First-principles data

HSE06-D3(BJ)//r2SCAN+rVV10 predicts that the reaction O-SiHMe2* + H2O → O-SiMe2(OH)* + H2 (co-reactant's ligand exchange; following O-H* + SiH2Me2 → O-SiHMe2* + H2; the grafted Si is bonded to one O of the surface) on amorphous SiO2 with 4.1 OH per nm² (1.45 nm² cell) (remark: r2SCAN+rVV10 missed its lab check on barriers; one patch of a glass that a learned potential made) has an activation barrier (from the adsorbed state) of 1.37 eV, a transition-state energy (relative to the separated reactants) of 0.89 eV and a reverse barrier (from the adsorbed products) of 2.12 eV.
HSE06-D3(BJ)//r2SCAN+rVV10 predicts that the reaction Si2H6(g) + H* → SiH3* + SiH4(g) (exchange with a surface group; the molecule's Si atom gives one of its own H atoms to the leaving group, and takes the surface's) at a surface Si atom on H-covered Si(110) (1.25 nm² cell) (remark: not checked against measurements) has an activation barrier (from the adsorbed state) of 1.80 eV, a transition-state energy (relative to the separated reactants) of 1.46 eV, a reverse barrier (from the adsorbed products) of 1.99 eV and an overall barrier (largest rise from any state to a later one, desorption included) of 1.80 eV.